DFT results

* TaFe4Pd [F-43m]: WC calculated band gap 0.0 eV
* PbHgSeTe [P-6m2], on the lattice of SnHgSeTe: optB88-vdW calculated band gap 0.0 eV